DFT results

Formula	Case	Functional	Ru-C distance (breaking bond) [Å]	Ru-C Mayer bond order (breaking bond)	H-O distance (breaking bond) [Å]	H-O Mayer bond order (breaking bond)	Ru-O distance (forming bond) [Å]	Ru-O Mayer bond order (forming bond)
transition state of the gas-phase protolysis Ru(CH3)Cp(CO)2 + CH3CH2OH → Ru(CH3CH2O)Cp(CO)2 + CH4	S = 0 pathway	ωB97X-D3(BJ)	2.35	0.50	1.37	0.27	2.16	0.38